compound & space group & case & method & result \\
\hline
PdPtSi2 & Pmc21 & +2% uniaxial deformation along [001] & PBEsol & N(E) within ~0.2 eV of E_F 0.245 states/eV per atom; strain energy E_s 3.474 meV atom⁻¹; uniaxial stress (tension positive) 3.679 GPa \\
Ba2CuS3 & P-6 & - & PBEsol & N(E) within ~0.2 eV of E_F 0.693 states/eV per atom; spin polarization near E_F -33.76 %; largest on-site spin moment 0.317 μ_B \\